Within DD-RSH-CAM, rhombohedral BSiSbN4 [R3, No. 146] is found to have a theoretical smallest valence-to-conduction band gap at the same k-point of 5.519 eV. tetragonal CsRbCd2P2 [P4mm, No. 99] was studied in hybrid DFT (HSE06), where its theoretical smallest valence-to-conduction band gap at the same k-point equals 1.237 eV. Within PBEsol0, trigonal bismuth oxysulfide [P-3m1, No. 164] is found to have a theoretical smallest valence-to-conduction band gap at the same k-point of 3.446 eV. CuBC4N4 [P-43m] was studied in r²SCAN+D4, where its theoretical smallest valence-to-conduction band gap at the same k-point equals 3.612 eV. Within GW (G0W0 from r²SCAN), tetragonal Na3H2F [I4/mmm, No. 139] is found to have a theoretical smallest valence-to-conduction band gap at the same k-point of 8.079 eV. monoclinic Mg3Zn2O5 [C2/m, No. 12] ((010) plane strained biaxially by -0.75%) was studied in hybrid DFT (HSE06), where its theoretical smallest valence-to-conduction band gap at the same k-point equals 4.949 eV, its strain energy Es equals 1.264 meV/atom and its half-trace of the in-plane stress tensor (compression negative) equals -2.876 GPa. GeSi4 [I-4m2] was studied in DFT (r2SCAN), where its theoretical smallest valence-to-conduction band gap at the same k-point equals 0.705 eV. cubic potassium fluoride [Fm-3m, No. 225] ((111) plane strained biaxially by -0.8%) was studied in hybrid DFT (HSE06), where its theoretical smallest valence-to-conduction band gap at the same k-point equals 8.128 eV, its strain energy Es equals 0.545 meV/atom and its half-trace of the in-plane stress tensor (compression negative) equals -0.433 GPa. Experimentally, unstrained KF (rocksalt, Fm-3m) has a band gap of 10.9 eV (80 K, direct, Γ15(3/2)-Γ1 interband threshold, optical absorption).